DFT results

bare, unpassivated amorphous InGaZnO<sub>4</sub>, Cl atom (bonded to Si, and to Zn of the surface) of intact adsorbed SiH2Cl2, adsorbed at an areal density of 0.86/nm² | r2SCAN ΔSCF on r2SCAN+rVV10 geometries (remark: not checked against measurements; one small patch, and a learned potential made the glass; at best metastable, as a reacted form is lower) | Cl 2p3/2 core-level shift (CLS) from the line of Cl bound to Si in gas-phase SiH<sub>2</sub>Cl<sub>2</sub>: 0.38 eV | initial-state contribution to the chlorine 2p3/2 chemical shift from chlorine bonded to silicon in SiH<sub>2</sub>Cl<sub>2</sub> vapour: 1.88 eV | screening term in ΔE<sub>B</sub>(Cl 2p3/2) relative to Si-bound Cl in SiH<sub>2</sub>Cl<sub>2</sub>(g): -1.50 eV